Calculated properties

We ran r2SCAN+U on Ti$_3$MnLi$_2$O$_8$ (P31c) (remark: without LO-TO splitting) and found that its ω$_{max}$(Γ) is 790 cm^-1.
We ran r2SCAN+rVV10 on the (1 0 0) surface of MnSrS$_2$ (Pnma) and found that its surface energy γ is 0.75 J m-2.
When the (1 1 1) surface of cryolite-type sodium hexafluoroindate is calculated with DFT (r2SCAN) (remark: perhaps lowered by a distortion), the surface energy γ is 0.49 J m-2.
We ran DFT (r2SCAN) on the (1 1 1) surface of La$_2$BaO$_4$ (Fd-3m) (remark: perhaps lowered by a distortion) and found that its surface energy γ is 0.87 J m-2.